Task: estimate the r2SCAN meta-GGA result for Ca6SrBa10 in C2/m, No. 12.
Answer: Ba–Ca nearest-neighbor distance 3.99 Å, shortest Ba–Ba bond length 4.16 Å and Sr–Ca nearest-neighbor distance 4.33 Å

Q: What does r2SCAN+U give for Ba2NpCmO6 in C2/m, No. 12?
A: The Np–O nearest-neighbor distance is 2.15 Å, the Cm–O nearest-neighbor distance is 2.32 Å and the Ba–O nearest-neighbor distance is 2.69 Å.

Task: estimate the r2SCAN meta-GGA result for TmCo3P2 in Pmmn.
Answer: Co–P nearest-neighbor distance 2.14 Å and Tm–P nearest-neighbor distance 2.76 Å

Q: What does r2SCAN+U give for Mn3CuLa4O12 in P-1, No. 2?
A: The Mn–O nearest-neighbor distance is 1.89 Å, the Cu–O nearest-neighbor distance is 1.99 Å and the La–O nearest-neighbor distance is 2.40 Å.

Task: estimate the r2SCAN meta-GGA result for PuNp2Ca3N6 in C2/m, No. 12.
Answer: Np–N nearest-neighbor distance 2.33 Å, Pu–N nearest-neighbor distance 2.40 Å and Ca–N nearest-neighbor distance 2.56 Å

Task: estimate the r2SCAN meta-GGA result for Ca2Ni4ZnAs3 in P-4m2.
Answer: Ni–As nearest-neighbor distance 2.32 Å, Ni–Zn nearest-neighbor distance 2.37 Å and Ca–As nearest-neighbor distance 3.08 Å

Q: What does r2SCAN meta-GGA give for Pt2TmB in P6_222, No. 180?
A: The Pt–B nearest-neighbor distance is 2.07 Å and the Tm–B nearest-neighbor distance is 2.95 Å.

Q: What does r2SCAN meta-GGA give for AlZnPdRh in P4mm, No. 99?
A: The Rh–Al nearest-neighbor distance is 2.54 Å, the Rh–Zn nearest-neighbor distance is 2.61 Å and the Pd–Al nearest-neighbor distance is 2.63 Å.

Q: What does r2SCAN+rVV10 give for Pu2NpTl2S6 in C2/m, No. 12?
A: The Np–S nearest-neighbor distance is 2.70 Å, the Pu–S nearest-neighbor distance is 2.77 Å and the Tl–S nearest-neighbor distance is 3.22 Å.

Q: What does r2SCAN meta-GGA give for CaIr2GaP in P4/nmm?
A: The Ir–P nearest-neighbor distance is 2.29 Å, the Ir–Ga nearest-neighbor distance is 2.55 Å and the Ca–Ir nearest-neighbor distance is 3.03 Å.

Task: estimate the r2SCAN+rVV10 result for LiK4Rb3Cl8 in C2/m, No. 12.
Answer: Li–Cl nearest-neighbor distance 2.82 Å, K–Cl nearest-neighbor distance 3.06 Å and Rb–Cl nearest-neighbor distance 3.18 Å

Task: estimate the r2SCAN+U result for Ag6Cu3F14 in P1.
Answer: Cu–F nearest-neighbor distance 1.87 Å and Ag–F nearest-neighbor distance 2.13 Å

Task: estimate the r2SCAN meta-GGA result for Tl3AcOs2O9 in P-3m1.
Answer: Os–O nearest-neighbor distance 1.85 Å, Ac–O nearest-neighbor distance 2.47 Å and Tl–O nearest-neighbor distance 2.84 Å

Q: What does r2SCAN+rVV10 give for La6SbAs5 in C2/m?
A: The La–As nearest-neighbor distance is 3.04 Å and the La–Sb nearest-neighbor distance is 3.19 Å.

Q: What does r2SCAN+rVV10 give for C24H26N6O4 in P-1?
A: The H–O nearest-neighbor distance is 1.03 Å, the C–H nearest-neighbor distance is 1.07 Å, the C–O nearest-neighbor distance is 1.22 Å, the C–N nearest-neighbor distance is 1.33 Å and the shortest C–C bond length is 1.37 Å.

Q: What does r2SCAN meta-GGA give for Rb3BiP2O8 in P-3m1, No. 164?
A: The P–O nearest-neighbor distance is 1.51 Å, the Bi–O nearest-neighbor distance is 2.34 Å and the Rb–O nearest-neighbor distance is 2.70 Å.

Q: What does r2SCAN meta-GGA give for IrGdBN in P4/nmm, No. 129?
A: The B–N nearest-neighbor distance is 1.50 Å, the Ir–B nearest-neighbor distance is 2.20 Å and the Gd–N nearest-neighbor distance is 2.32 Å.

Q: What does r2SCAN meta-GGA give for TiAgTeO6 in C2/c, No. 15?
A: The Te–O nearest-neighbor distance is 1.90 Å, the Ti–O nearest-neighbor distance is 1.91 Å and the Ag–O nearest-neighbor distance is 2.17 Å.

Task: estimate the r2SCAN meta-GGA result for AgPd4Sc3 in R-3m, No. 166.
Answer: Sc–Pd nearest-neighbor distance 2.65 Å and Pd–Ag nearest-neighbor distance 2.88 Å

Q: What does r2SCAN+rVV10 give for K3TbCl6 in P21/c?
A: The Tb–Cl nearest-neighbor distance is 2.64 Å and the K–Cl nearest-neighbor distance is 3.02 Å.

Task: estimate the r2SCAN+rVV10 result for Pb2KCl6 in P4_2/mnm, No. 136.
Answer: Pb–Cl nearest-neighbor distance 2.76 Å and K–Cl nearest-neighbor distance 3.02 Å

Task: estimate the r2SCAN meta-GGA result for Ir2Co3Fe2 in C2/m, No. 12.
Answer: Fe–Co nearest-neighbor distance 2.46 Å and Co–Ir nearest-neighbor distance 2.59 Å

Task: estimate the r2SCAN meta-GGA result for FeMgLa4 in Immm, No. 71.
Answer: shortest Fe–Fe bond length 2.35 Å, La–Fe nearest-neighbor distance 2.84 Å and La–Mg nearest-neighbor distance 3.57 Å

Q: What does r2SCAN meta-GGA give for RbHg2F5 in Cmcm?
A: The Hg–F nearest-neighbor distance is 2.25 Å and the Rb–F nearest-neighbor distance is 2.77 Å.

Task: estimate the r2SCAN meta-GGA result for FeMgP in P4/nmm, No. 129.
Answer: Fe–P nearest-neighbor distance 2.45 Å and Mg–P nearest-neighbor distance 2.61 Å

Task: estimate the r2SCAN meta-GGA result for ZrNb2Tc3 in P4/mmm.
Answer: Nb–Tc nearest-neighbor distance 2.73 Å and Zr–Tc nearest-neighbor distance 2.84 Å

Q: What does r2SCAN+rVV10 give for Ag3K2Br8 in C2/m, No. 12?
A: The Ag–Br nearest-neighbor distance is 2.53 Å and the K–Br nearest-neighbor distance is 3.23 Å.

Task: estimate the r2SCAN meta-GGA result for AuPt8Y3 in R3m, No. 160.
Answer: shortest Pt–Pt bond length 2.65 Å, Y–Pt nearest-neighbor distance 2.98 Å and Pt–Au nearest-neighbor distance 3.07 Å

Task: estimate the r2SCAN+rVV10 result for Cd3K2Ge2S8 in C2, No. 5.
Answer: Ge–S nearest-neighbor distance 2.20 Å, Cd–S nearest-neighbor distance 2.43 Å and K–S nearest-neighbor distance 3.10 Å

Task: estimate the r2SCAN meta-GGA result for Co4YSb2 in P4_2/mnm, No. 136.
Answer: shortest Co–Co bond length 2.39 Å, Co–Sb nearest-neighbor distance 2.57 Å and Y–Sb nearest-neighbor distance 3.04 Å

Task: estimate the r2SCAN meta-GGA result for Ca2PdGa3Al4 in P-4m2.
Answer: Ga–Al nearest-neighbor distance 2.53 Å, Pd–Al nearest-neighbor distance 2.53 Å and Ca–Al nearest-neighbor distance 3.22 Å

Task: estimate the r2SCAN+U result for Ni2CaTl3F9 in P-3m1, No. 164.
Answer: Ni–F nearest-neighbor distance 2.00 Å, Ca–F nearest-neighbor distance 2.24 Å and Tl–F nearest-neighbor distance 2.90 Å